Crystal & Space group & System & Functional & Remark & Result \\
\hline
tetragonal GdSi$_{4}$Y & I$\bar{4}$m2 & +3.38% shear, axes [001] and [100] & MACE-MPA-0 (machine-learned potential) & - & energy relative to the unstrained cell 2.779 meV/atom; shear stress 1.379 GPa \\
rhombohedral CoRh & R$\bar{3}$m & [0001] axis strained uniaxially by +0.8% & MACE-MPA-0 (machine-learned potential) & - & energy relative to the unstrained cell 0.897 meV/atom; uniaxial stress, positive in tension 2.748 GPa \\
orthorhombic Li$_{2}$MnNbO$_{4}$ & Imma & under biaxial strain of +1.5% in the (010) plane & MACE-MPA-0 (machine-learned potential) & - & energy relative to the unstrained cell 2.700 meV/atom; mean in-plane stress, positive in tension 2.689 GPa \\
orthorhombic O$_{6}$Pb$_{2}$TiZr & Pmm2 & under biaxial strain of -0.8% in the (001) plane & SevenNet-l3i5+D3(BJ) (machine-learned potential) & - & energy relative to the unstrained cell 0.924 meV/atom; mean in-plane stress, positive in tension -1.309 GPa \\
KAgBr2 & P-3m1 & -1.5% biaxial strain in the (0001) plane & DFT-LDA & - & energy relative to the unstrained cell 1.922 meV/atom; mean in-plane stress, positive in tension -0.770 GPa \\
orthorhombic MoO$_{9}$W$_{2}$ & Cmmm & (001) plane strained biaxially by +2%, remaining dimensions unchanged & PET-MAD-S 1.6 (machine-learned potential) & - & energy relative to the unstrained cell 15.56 meV/atom; mean in-plane stress, positive in tension 8.090 GPa \\
C & - & atomically thin sheet, +2% in-plane uniaxial strain perpendicular to the shortest lattice vector, other dimensions fixed & GGA-PBE & doubtful: the k-mesh, or the interpolation on it, may be too coarse & energy relative to the unstrained cell 10.41 meV/atom; uniaxial stress, positive in tension 6.477 N/m \\
orthorhombic PtSn$_{4}$ & Ccce & under biaxial strain of +1.5% in the (001) plane & MACE-MPA-0 (machine-learned potential) & - & energy relative to the unstrained cell 3.432 meV/atom; mean in-plane stress, positive in tension 1.438 GPa \\
monoclinic In$_{6}$Se$_{7}$ & P2$_{1}$/m & [100] axis strained uniaxially by -2% & GGA-PBEsol & - & energy relative to the unstrained cell 1.722 meV/atom; uniaxial stress, positive in tension -1.090 GPa \\
tetragonal Al$_{5}$As$_{4}$Sb & I$\bar{4}$m2 & under biaxial strain of -1% in the (001) plane & GFN1-xTB (tight binding) & - & energy relative to the unstrained cell 1.056 meV/atom; mean in-plane stress, positive in tension -0.755 GPa \\
HfMoN2 & P-6m2 & -1.2% biaxial strain in the (11-20) plane & PET-OMat-S (machine-learned potential) & - & energy relative to the unstrained cell 5.642 meV/atom; mean in-plane stress, positive in tension -6.852 GPa \\
alpha-N$_{4}$Si$_{3}$ & P31c & under biaxial strain of -1.5% in the (0001) plane & SevenNet-0 (machine-learned potential) & - & energy relative to the unstrained cell 6.664 meV/atom; mean in-plane stress, positive in tension -6.848 GPa \\
CdTe & - & under biaxial strain of -0.75% in the (001) plane & PET-OMAD-S (machine-learned potential) & - & energy relative to the unstrained cell 0.494 meV/atom; mean in-plane stress, positive in tension -0.302 GPa \\
CuAu-ordered Ga2SbAs & P-4m2 & +1.5% biaxial strain in the (100) plane & PW91 & - & energy relative to the unstrained cell 4.295 meV/atom; mean in-plane stress, positive in tension 1.634 GPa \\
GeSi2N4 & Pm & -0.8% biaxial strain in the (001) plane & PET-MAD-S 1.6 (machine-learned potential) & - & energy relative to the unstrained cell 1.778 meV/atom; mean in-plane stress, positive in tension -3.337 GPa \\
monoclinic CsH$_{2}$O$_{4}$P & P2$_{1}$/m & [001] axis strained uniaxially by -1.5% & GGA-PBEsol & - & energy relative to the unstrained cell 0.271 meV/atom; uniaxial stress, positive in tension -0.425 GPa \\
monoclinic AlNbO$_{4}$ & C2/m & [100] axis strained uniaxially by +2.4% & revPBE & - & energy relative to the unstrained cell 4.146 meV/atom; uniaxial stress, positive in tension 4.415 GPa \\
CoPt7Ni6 & C2/m & +0.5% uniaxial strain along [001] & EAM (force field) & - & energy relative to the unstrained cell 0.140 meV/atom; uniaxial stress, positive in tension 0.695 GPa \\
TeZn & - & (001) plane strained biaxially by +1%, remaining dimensions unchanged & GGA-PBEsol & - & energy relative to the unstrained cell 1.425 meV/atom; mean in-plane stress, positive in tension 1.081 GPa \\
rhombohedral CoNiO$_{6}$Ti$_{2}$ & R3 & [0001] axis strained uniaxially by +2.4% & PET-OMat-S (machine-learned potential) & not the ground state & energy relative to the unstrained cell 3.635 meV/atom; uniaxial stress, positive in tension 4.697 GPa \\
trigonal GaIn$_{2}$N$_{3}$ & P3m1 & +3% shear, axes [1$\bar{1}$00] and [0001] & GFN1-xTB (tight binding) & - & energy relative to the unstrained cell 1.246 meV/atom; shear stress 0.838 GPa \\
monoclinic S$_{7}$SeW$_{4}$ & Cm & (100) plane strained biaxially by -3.6%, remaining dimensions unchanged & PET-OMat-S+D3(BJ) (machine-learned potential) & - & energy relative to the unstrained cell 42.92 meV/atom; mean in-plane stress, positive in tension -11.59 GPa \\
rhombohedral S$_{4}$Se$_{3}$Zn$_{7}$ & R3m & (0001) plane strained biaxially by +2.4%, remaining dimensions unchanged & optB88-vdW & - & energy relative to the unstrained cell 11.48 meV/atom; mean in-plane stress, positive in tension 3.357 GPa \\
orthorhombic Ge$_{2}$Ni & Cmce & under biaxial strain of +2% in the (001) plane & SevenNet-0 (machine-learned potential) & - & energy relative to the unstrained cell 4.537 meV/atom; mean in-plane stress, positive in tension 2.319 GPa \\
hexagonal Co$_{6}$MoW & P$\bar{6}$m2 & under biaxial strain of -1% in the (0001) plane & EAM (force field) & - & energy relative to the unstrained cell 2.837 meV/atom; mean in-plane stress, positive in tension -3.848 GPa \\
monoclinic O$_{4}$SiSn & C2 & [010] axis strained uniaxially by +1.5% & MACE-MPA-0 (machine-learned potential) & - & energy relative to the unstrained cell 0.716 meV/atom; uniaxial stress, positive in tension 0.838 GPa \\
trigonal Al$_{2}$NP & P3m1 & under biaxial strain of +2% in the (0001) plane & GGA-PBEsol & - & energy relative to the unstrained cell 7.408 meV/atom; mean in-plane stress, positive in tension 4.069 GPa \\
tetragonal BaO$_{3}$Ti & P4mm & +1.8% shear, axes [110] and [001] & rigid-ion Morse (force field) & doubtful & energy relative to the unstrained cell 1.693 meV/atom; shear stress 2.350 GPa \\
orthorhombic Ge$_{2}$O$_{8}$SiW & Immm & under biaxial strain of -2.4% in the (001) plane & PET-MAD-S 1.6 (machine-learned potential) & - & energy relative to the unstrained cell 24.71 meV/atom; mean in-plane stress, positive in tension -18.61 GPa \\
monoclinic Ge$_{4}$Si & C2/m & (100) plane strained biaxially by +1.6%, remaining dimensions unchanged & Tersoff (force field) & - & energy relative to the unstrained cell 6.859 meV/atom; mean in-plane stress, positive in tension 2.991 GPa \\
triclinic GeN$_{4}$O$_{2}$Si$_{2}$Ti & P1 & [010] axis strained uniaxially by -2.4% & GGA-PBEsol & - & energy relative to the unstrained cell 3.918 meV/atom; uniaxial stress, positive in tension -3.760 GPa \\
monoclinic La$_{2}$LuO$_{6}$Sc & Pm & [001] axis strained uniaxially by -1% & GGA-PBE & - & energy relative to the unstrained cell 0.595 meV/atom; uniaxial stress, positive in tension -1.180 GPa \\